First-principles data

formula; space group; system; functional; remark; result; experimental value
L21 Co2SnTi; -; (110) surface, slab thickness = 4.2 Å; r²SCAN; doubtful; work function 4.28 eV; -
α-quartz O2Si; -; (0001) surface, slab thickness = 12.7 Å; PW91; -; ionization potential 8.40 eV; O2Si (amorphous): ionisation energy 9.4 eV
FeB-type SiTi; -; (010) surface, slab thickness = 11.0 Å; WC; doubtful: it includes the strain energy of another functional's geometry; surface energy 2.13 J/m²; -
trigonal ordered Ga0.5Al0.5N; P3m1; (11-20) surface, slab thickness = 9.4 Å; GGA-PBE; -; ionization potential 5.82 eV; -
Al2CTe; R3m; Si substituting for Al (4-fold site), 1 in 32; PET-OMat-S (machine-learned potential); -; substitution energy 0.74 eV; -
orthorhombic SeTi; Pnma; -; GFN1-xTB (tight binding); -; density of states within about 0.4 eV of the Fermi level 3.031 states/eV per atom; -
trigonal S4SnZr; P3m1; In substitutional on Sn (InSn), 1-in-4 replacement; LDA; doubtful: the moment doesn't fit the electron count, so bands are partly filled on this k-mesh; "calculated widest gap near the Fermi level 0.750 eV; calculated gap between filled and empty levels 0.000 eV"; -
orthorhombic CMo2NTi2; Imm2; -; PET-OMat-S (machine-learned potential); -; bulk modulus 184 GPa; -